First-principles data

PBEsol predicts that Sc5InN6 (P2/m) has a volume of 11.4 Å^3/atom.

HSE06 predicts that MnS2 (Pa-3) (FM) has a largest local magnetic moment (spin contribution) of 1.125 μ_B. As measured, MnS2 (pyrite, Pa-3) has an ordered moment of 5 μB (for Mn).